| formula | symmetry | system | theory | remark | result |
|---|---|---|---|---|---|
| α-cristobalite SiO$_2$(101) surface with 4.9 single silanol groups per nm² | - | band of the antisymmetric C-H stretch of CH3 bonded to C (6 modes per cell) at the reacting site after the step O-H* + Hf(OEt)4 → O-Hf(OEt)3* + EtOH, in-plane cell area of 1.6 nm² | DFT-PBEsol | such values missed their lab check in r2SCAN+rVV10; the product may have lower forms | mean harmonic wavenumber weighted by IR intensity 3036 cm⁻¹ |
| Si(100)(2×1) with two I atoms per dimer (one on each Si) | - | etch step (*Si)2(*SiI)SiI + H2O(g) + H2O(g) → (*Si)2(*SiI)Si(OH) + HI(g) + H2O(g) (H2O replacing I, with a second H2O as the proton's relay), simulation cell of 1.18 nm² | r2SCAN+rVV10 | not checked against measurements; includes the strain of a crowded layer | pre-reaction coadsorption energy of the two molecules (negative values indicate binding) -0.63 eV; ΣE(isolated products) − ΣE(isolated reactants) -0.10 eV |
| hexagonal GaN | - | S replacing N next to a Ga vacancy defect, charge 0, spin 1, about C1 symmetry, nucleus: Ga with 4 N at 1.92 to 1.95 Å, 1.94 Å from the atom with the most spin | r2SCAN on HSE06 geometries | - | C$_Q$(⁶⁹Ga) 11.6 MHz; net unpaired spin inside the atomic Voronoi polyhedron -0.005 electrons |
| bare Ir(111) | - | band of the antisymmetric deformation of CH3 bonded to Pt (mixed with the antisymmetric deformation of CH3 bonded to C; antisymmetric deformation of CH3 bonded to Ir; 5 modes per cell) at the reacting site after the step Pt(MeCp)Me3 → Pt(MeCp)Me2* + Me*, 1.0 nm² cell | DFT-PBEsol | such values missed their lab check in r2SCAN+rVV10; other bonds also changed, which the equation doesn't show; the product may have lower forms | mean harmonic wavenumber weighted by IR intensity 1381 cm⁻¹ |
| HfO2 | Pca21 | Al on Hf's site next to a vacancy of O, charge 0, spin 1/2, on the O site with 4 Hf at a mean 2.18 Å, about C1 symmetry, nucleus: Hf with 6 O at 2.03 to 2.22 Å, 3.5 Å from the atom with the most spin | PBEsol on HSE06 geometries | the electron may be partly the host's own | net unpaired spin inside the atomic Voronoi polyhedron 0.205 electrons |
| amorphous GeSe network | - | one Ar atom, at the minimum-energy site of one simulation cell, centre 2.75 Å from the closest atom of the guest-free glass, closest contact Ar···Ge = 3.24 Å | PBE0-D3(BJ) on r2SCAN+rVV10 geometries | not checked against measurements; a learned potential made the glass | dissolution energy (referenced to the free gas, negative if favorable) 0.35 eV |
| Ru | Fm$\bar{3}$m | stretched along [111] with all other stress components relaxed to a constant 4 GPa hydrostatic pressure, stress and strain in excess of their hydrostatic values | RPBE | - | σ$_{true}$ (tension, ε = 1%) 5.55 GPa; σ$_{true}$ (tension, ε = 2.5%) 13.3 GPa |
| gas-phase dissociative electron attachment e⁻ + Sc(NH2)(OiPr)2 → Sc(OiPr)2 + NH2⁻ | - | - | PBE0-D3(BJ)//ωB97X-D3(BJ) | not checked against measurements | thermodynamic threshold (T = 0 K) 3.55 eV |
| (CH$_3$)$_3$CN-elimination step of adsorbed Mo((CH$_3$)$_3$CN)2(N(CH$_3$)$_2$)2 on Mo(110) at an Al areal density of 14.3 nm⁻², yielding Mo((CH$_3$)$_3$CN)(N(CH$_3$)$_2$)2* and (CH$_3$)$_3$CN* | - | in-plane cell area 1.75 nm² | r2SCAN+rVV10//rev-vdW-DF2 | the same calculation in rev-vdW-DF2 missed its lab check on clean surfaces' barriers; the saddle has no imaginary mode on a rigid slab | intrinsic activation energy of the surface step, from the adsorbed reactant 0.49 eV; saddle-point energy with respect to the gaseous reactant -2.07 eV; TS energy shift, covered minus clean surface, gas-referenced 2.75 eV |
| alpha-phase Al$_2$O$_3$ with a clean exposed (1$\bar{1}$02) plane | - | ordered monolayer of the phosphonic acid C4H11O3P (R-PO(OH)2 → RPO3H* + H*, R = butyl, H* on a surface anion), 2.74 molecules/nm², 2 per cell | rev-vdW-DF2 | this kind of calculation missed its lab check; protons moved, so the layer isn't quite the equation's product | molecular layer thickness, taken as the vertical distance from the uncoated surface's top atom to the layer's top atom, H not counted 5.1 Å |
| the gas-phase dissociative electron attachment e⁻ + LaH(tBu)2 → LaH(tBu) + tBu⁻ | - | - | r2SCAN-D4//ωB97X-D3(BJ) | not checked against measurements | thermodynamic threshold (T = 0 K) 2.42 eV |
| amorphous ternary oxide containing gallium and zinc in a mole ratio of 1 to 5 | - | Ga atom (bonded to 4 O; 2.46 Å from the defect) at interstitial H (charge +1; as a hydroxyl; nearest metals Zn at 2.4 Å, Ga at 2.5 Å, Zn at 2.6 Å, Ga at 2.6 Å and Zn at 2.8 Å) | HSE06 on r2SCAN geometries | such values missed their lab check; a learned potential made the glass | ⁷¹Ga quadrupole coupling constant (C_Q) 15.8 MHz |